DFT results

When one Ar atom in Si$_{22}$C$_{22}$O$_{33}$H$_{66}$ supercell representing low-k OSG (SiCOH) with one terminal methyl per Si (diffusion bottleneck in a single cell, its center 1.87 Å from the closest atom of the guest-free glass, closest contact d(Ar–H) = 2.63 Å) is calculated with rev-vdW-DF2 on r2SCAN+rVV10 geometries (remark: not checked against measurements; the glass is a bond-switching model), the E$_{a}$ for permeation (highest transition state on the easiest route through the glass vs. the free gas) is 0.22 eV and the activation energy for diffusion, from the most stable site to the top of the easiest path through the glass is 0.38 eV.
We ran transition-state theory on rev-vdW-DF2//r2SCAN+rVV10 on the reaction O-H* + Ru(tmm)(CO)3 → O-Ru(CO)3(tmm·H)* (Ru(tmm)(CO)3 = tricarbonyl(trimethylenemethane)ruthenium) at a full inhibitor layer of acetic acid (bound by AcOH + OH* → C2H3O2* + H2O; 3.9 per nm²), less one molecule per cell, on amorphous Ta$_{2}$O$_{5}$ surface with an OH density of 4.7 nm⁻² (1.27 nm² periodic slab, gas held at 10 Pa) (remark: not checked against measurements; one patch of a glass that a learned potential made; the product can fall back, so it assumes a further step that takes 1 s; the slab has a lower form; with estimated vibrations) and found that its log10(r$_{net}$ / s⁻¹) per site at 150 °C, competing reactions neglected is -8.8, its log10(r$_{net}$ / s⁻¹) per site at 250 °C, competing reactions neglected is -9.9 and its log10(r$_{net}$ / s⁻¹) per site at 350 °C, competing reactions neglected is -10.6.
When the surface reaction CH$_{2}$C(OH)CHCO_ads → CH$_{2}$C(O)CHCO_ads + H_ads on single-crystal Ni(111) is calculated with harmonic transition-state theory on optB88-vdW//rev-vdW-DF2 (remark: the same calculation in rev-vdW-DF2 missed its lab check on barriers), the log10 k$_{f}$(200 °C) in s⁻¹ is 7.1, the log10 k$_{f}$(300 °C) in s⁻¹ is 8.1, the log10 k$_{f}$(400 °C) in s⁻¹ is 8.8, the log10 of the reverse rate constant in s⁻¹ at 300 °C, per site at unit coverages is 4.9 and the base-10 logarithm of the reactive sticking coefficient at 300 °C is 0.0.
When a near-interfacial H_i defect in a heterostructure of HfO$_{2}$/SiO$_{2}$ on Si$_{0.75}$Ge$_{0.25}$(001) epitaxially strained to Si (1.6 Å into the amorphous SiO2 from interface 1, the upper (001) face of Si0.75Ge0.25 against SiO2, bonded to 1 O at charge +1, bonded to 1 Si at charge -1) is calculated with TASK (remark: one site in one model; shallow levels aren't counted), the charge state stable throughout the band gap of Si$_{0.75}$Ge$_{0.25}$ is -1 e.
We ran r2SCAN+rVV10 on SiH2I2 adsorbed on bare Si(100), with buckled dimers (p(2×2)) (coverage 0.85 per nm², intact) (remark: this method missed its lab check; at best metastable, as a reacted form is lower in r2SCAN+rVV10) and found that its adsorption energy, negative when adsorption is favourable is -0.82 eV.
We ran r²SCAN on an O atom (bonded to 1 In and 2 Zn; 3.08 Å from the defect) at an O vacancy (charge 0; the missing O was bonded to 3 In; nearest metals In at 1.8 Å, In at 1.9 Å, In at 2.5 Å, In at 3.2 Å and Zn at 3.5 Å) in amorphous indium gallium zinc oxide with an atomic ratio of In:Ga:Zn = 2:1:2 (remark: not checked against measurements; a learned potential made the glass; with the core hole its sign may differ) and found that its O 1s XPS binding energy shift (initial-state approximation) referenced to the mean of all O sites in the defect-free film is -0.26 eV and its O 1s binding energy shift in the initial-state approximation, relative to the same atom without the defect is -0.13 eV.
We ran r2SCAN with half a core hole on an O atom (neighbours Ga at 1.83 Å (which has 4 O), Zn at 1.86 Å (4 O), In at 2.04 Å (5 O); 3.11 Å from the defect) at an O vacancy (charge 0; the missing O was bonded to 1 In and 3 Zn; nearest metals In at 1.2 Å, Zn at 2.0 Å, Zn at 2.4 Å, Zn at 2.8 Å and Zn at 3.3 Å) in amorphous indium gallium zinc oxide with an atomic ratio of In:Ga:Zn = 3:1:1 (remark: such values missed their lab check; a learned potential made the glass) and found that its O K-edge onset energy relative to that of the same atom in the defect-free cell is -0.30 eV and its change in oxygen K-edge X-ray absorption centroid energy from that of the same atom without the defect is 0.24 eV.
We ran optB88-vdW//rev-vdW-DF2 on AlCl2 adsorbed on the Al/Ni-terminated NiAl(110) surface (remark: the same calculation in rev-vdW-DF2 missed its lab check) and found that its formation energy with Al(s), HCl(g) and H$_{2}$(g) as reference states is -3.60 eV.
We ran harmonic transition-state theory on rev-vdW-DF2 on the decomposition of adsorbed Ti(CH$_{3}$CH(CH$_{3}$)O)(NH) to adsorbed Ti(NH) and CH$_{3}$CH(CH$_{3}$)O species on the N/Ti-terminated (100) surface of TiN (remark: this method missed its lab check on barriers) and found that its log10 k$_{f}$(200 °C) in s⁻¹ is -10.1, its log10 k$_{f}$(300 °C) in s⁻¹ is -6.2, its log10 k$_{f}$(400 °C) in s⁻¹ is -3.4 and its log10 of the reverse rate constant in s⁻¹ at 300 °C, per site at unit coverages is 6.9.
We ran HISS + transition-state theory with a kT/h prefactor on V_O defect in the interface region of a-Al$_{2}$O$_{3}$ on a-In$_{3}$GaZn$_{2}$O$_{8}$ (0.4 Å into the amorphous In3GaZn2O8 from interface 1, total charge +2, reaction: H in the O vacancy + H on a nearby anion → the vacancy + H2) (remark: one path at one site in one model; not checked against measurements) and found that its decadic logarithm of the forward rate constant in 1/s, corrected for zero-point energy, at 125 °C is -1.2, its decadic logarithm of the forward rate constant in 1/s, corrected for zero-point energy, at 400 °C is 4.8, its log10 k$_{r}$ (s⁻¹, ZPE-corrected, T = 125 °C) is 6.0 and its log10 k$_{r}$ (s⁻¹, ZPE-corrected, T = 400 °C) is 9.1.
We ran a collision-limit estimate on CCSD(T)//PBE0-D3(BJ) with Lindemann falloff on the gas-phase reaction Al(CH3CH(CH3)O)(C2H5)2 → Al(C2H5)2 + CH3CH(CH3)O (remark: not checked against measurements) and found that its log₁₀ k$_{ub}$ (s⁻¹), upper bound at T = 300 °C and p(N$_{2}$) = 100 Pa is -25.7.
When Ge on Si's site next to interstitial H in alpha-quartz SiO2 (space group P3221) (charge 0, spin 1/2, about C1 symmetry, nucleus: H with 1 O at 0.97 Å, part of the defect, 2.79 Å from the atom with the most spin) is calculated with HSE (remark: this charge is never the stable one), the ¹H Fermi contact coupling is 0.12 MHz, the ¹H anisotropic hyperfine constant b (A∥ = a + 2b) is 1.64 MHz and the spin density integrated over the atom's Voronoi cell is 0.002 electrons.
When an O atom (bonded to 2 Ga and 1 Zn; 3.49 Å from the defect) at an O vacancy holding two H (charge +2; as one H on metal and a hydroxyl; the missing O was bonded to 1 In, 1 Ga and 1 Zn; nearest metals Ga at 2.1 Å, Zn at 2.5 Å, In at 2.7 Å, Zn at 3.3 Å and Ga at 3.5 Å) in amorphous indium gallium zinc oxide with an atomic ratio of In:Ga:Zn = 1:3:6 is calculated with r²SCAN (remark: such values missed their lab check; a learned potential made the glass), the ¹⁷O quadrupolar coupling constant C_Q is 5.42 MHz and the quadrupolar asymmetry is 0.70.
When gaseous AgI (name: silver monoiodide) is calculated with CCSD(T)//ωB97X-D3(BJ) (remark: not checked against measurements; probably a little low, as the bonds to iodine come out too short), the vertical electron affinity EA_v is 1.48 eV and the vertical photodetachment energy of the anion is 1.65 eV.
We ran RPBE//r2SCAN+rVV10 on the reaction Ni* + F* + Sn(acac)2(g) → Ni(acac)* + SnF(acac)(g) at a top Ni atom (originally bonded to 5 F) on NiF2(110) (1.20 nm² cell) (remark: not checked against measurements) and found that its ligand-uptake reaction energy is -0.37 eV.
We ran r2SCAN on HSE06 geometries on substitutional As on the N site in β-Si$_{3}$N$_{4}$ (charge -1, spin 1/2, on the N site with 3 Si at a mean 1.74 Å, about C1 symmetry, nucleus: N with 3 Si at 1.70 to 1.77 Å, 1.77 Å from the atom with the most spin) (remark: this charge is never the stable one; in a test radical the isotropic part was over 25% off the all-electron value) and found that its ¹⁴N Fermi contact hyperfine constant is 50.4 MHz and its ¹⁴N dipolar HFCC A$_{dip}$ (A∥ = A$_{iso}$ + 2A_dip) is 1.73 MHz.
We ran PBE0-D3(BJ)/SMD//B3LYP-D4 with no outer waters and a literature proton hydration energy on [Co(NH$_{3}$)$_{5}$(H$_{2}$O)]³⁺(aq) ⇌ [Co(NH$_{3}$)$_{5}$(OH)]²⁺(aq) + H⁺(aq) (remark: the same calculation in ωB97M-V/SMD missed its lab check; the method's mean absolute error on like measurements is 4.1 log units) and found that its ionisation constant pKa at 25 °C is 4.0.
We ran r2SCAN+rVV10 on a surface Mo atom (bonded to 2 O, H and 10 Mo; 1.1 Å below the adsorbate-free surface's top heavy atom; one of 2 alike) beside reacted AsH3 (split into AsH (on Mo) and 2 × H (on Mo)) on p(2×1)-O/Mo(110) (0.5 ML, threefold hollow) (0.89 nm⁻² coverage) (remark: other products may be lower) and found that its minimum Mo–O bond length is 2.04 Å, its length of the longest molybdenum–oxygen bond is 2.06 Å, its bond distance R(Mo–H) is 2.05 Å, its shortest Mo–Mo bond length is 2.67 Å and its length of the longest molybdenum–molybdenum bond is 3.17 Å.
We ran r2SCAN+rVV10 on iPrOH adsorbed on bare MgO(100) (coverage 0.71 × 10¹⁴ cm⁻², molecular state) and found that its adsorption energy, negative when adsorption is favourable is -0.82 eV.
We ran HSE on substitutional Pb on the Hf site in triclinic ordered Hf$_{0.5}$Zr$_{0.5}$O$_{2}$ (space group P-1) (ordered phase of the alloy) (remark: spin-orbit coupling matters here, and is left out; the host's gap may be too narrow) and found that its charge-state transition level (0/−2) referenced to the VBM is 3.12 eV and its charge-state transition level (0/−2) under the CBM is 2.33 eV.
When one H2S molecule on free-standing monolayer h-BN with a triangular nine-atom hole (six B and three N) whose 9 rim atoms each carry one H is calculated with HSE06-D3(BJ) on r2SCAN+rVV10 geometries (remark: r2SCAN+rVV10 missed its lab check on the few such cases measured), the physisorption energy (negative if bound) is -0.360 eV.
We ran rev-vdW-DF2 on HCO* → CO* + H* on Co/Si-terminated CoSi(100) (remark: the saddle is mainly another motion than the bond's breaking) and found that its C-H separation at the saddle point for the dissociating bond is 1.13 Å, its magnitude of the TS imaginary frequency with the slab atoms held fixed is 51 cm⁻¹, its Q$_{ads}$^TS (Bader, net) is -0.27 e and its ΔE$_{ZPE}$‡ for the forward reaction is -0.05 eV.
When a surface Al atom (bonded to 9 Al, and to C of the adsorbate; 0.1 Å above the adsorbate-free surface's top heavy atom; one of 3 alike) beside reacted CF2 (split into CF (on Al) and F (on Al)) on clean (111) surface of aluminum (0.91 nm⁻² coverage) is calculated with r2SCAN on r2SCAN+rVV10 geometries (remark: other products may be lower), the Bader atomic charge q(Al) in the electronic ground state is 0.79 e and the net Bader charge of the core-ionized aluminum atom, core-hole charge included is -0.55 e.
We ran r2SCAN+rVV10 on tetragonal (P42/nmc) HfO2 with Lu on 18.8% of the cation sites and compensating vacancies on 4.69% of the O sites (stress-free, one quasi-random Hf26Lu6O61 cell) (remark: this method missed its lab check; the tetragonal cell is distorted, and is tetragonal only on average; nearer to cubic than to tetragonal) and found that its ε$_{r}$^S (static, mean) is 26.5, its smallest principal value of ε$_{r}$^S (static) is 23.7, its middle principal static relative permittivity at fixed strain is 26.1 and its greatest principal value of the static relative permittivity tensor at zero strain change is 29.6.